| Compound | System | Method | Remark | Solute-induced increase in specific grain boundary resistance [fΩ m²] | AR [fΩ m²] | Average reflection probability R [%] | Conductance per area from the Landauer formula [×10¹⁵ S/m²] |
|---|---|---|---|---|---|---|---|
| Cu on the Al site at the (101)[010] symmetric tilt grain boundary of θ-CuAl2 | 1.08 solute atoms/nm² | LAK + Landauer transport | the same calculation in r2SCAN missed its lab check on pure metals' clean boundaries; a lower structure of the clean boundary exists; may not be converged | -0.018 | 0.659 | 38.7 | 0.5870 |
| Mo at the Σ9 (221)[1-10] symmetric tilt grain boundary in fcc Cu | substituting for Cu, 2.61 solute atoms per nm² | r²SCAN + Landauer transport | this method missed its lab check on pure metals' clean boundaries; what a magnetic solute adds depends strongly on the functional; the functionals differ on the solute's moment; may not be converged | 0.718 | 0.968 | 52.4 | 0.5420 |
| hcp Ru (10-11)[1-210] symmetrical tilt grain boundary containing Mo | dopant on Ru site, 1.52 dopant atoms/nm² | LAK + Landauer transport | the same calculation in r2SCAN missed its lab check on pure metals' clean boundaries; may not be converged | 0.034 | 0.322 | 34.4 | 1.068 |
| copper at the Σ11 [1-10](332) symmetrical tilt grain boundary in body-centered cubic molybdenum | dopant on Mo site, 1.07 dopant atoms/nm² | PBEsol + Landauer transport | the same calculation in r2SCAN missed its lab check on pure metals' clean boundaries; may not be converged | -0.085 | 0.801 | 50.0 | 0.6240 |